At the GGA-PBEsol level, Nb substituting for Zr (8-fold site) in Zr3TiO8 (I-42m) (1 in 12) shows a substitution energy E_sub of 3.25 eV.

At the GGA-PBEsol level, a (010) slab of PdHfSi (Pnma, orthorhombic) (slab thickness = 5.8 Å) shows a surface energy per unit area of 2.53 J/m².

According to GGA-PBE, a (100) film of CuAl2 (≈9 Å thick, Al → Co substitution at the outermost Al sites) has a magnetic moment of 0.13 μB/atom.

According to DFT-LDA, a sheet of SiS2 (P21/c, monoclinic) (1 layer thick) has a harmonic mean of the directional hole effective masses of 1.362 mₑ.